Simulation summary

r2SCAN molecular dynamics gives the Al knock-on in AlSb (F-43m, no. 216) (4-fold coordinated by Sb, 144 atoms in the cell, 0 K, knock-on direction ≈3° from [111] and 3° from an outward bond vector, Sb atom 2.7 Å ahead and 0.1 Å off that line) a largest single-atom E_kin excluding the struck atom, following a recoil of 6.91 eV of 2.9 eV, a largest single-atom E_kin excluding the struck atom, following a recoil of 8.29 eV of 3.6 eV, a largest single-atom E_kin excluding the struck atom, following a recoil of 9.95 eV of 4.4 eV, a largest single-atom E_kin excluding the struck atom, following a recoil of 11.9 eV of 5.4 eV, a largest single-atom E_kin excluding the struck atom, following a recoil of 13.1 eV of 6.0 eV and a largest single-atom E_kin excluding the struck atom, following a recoil of 14.3 eV of 6.6 eV.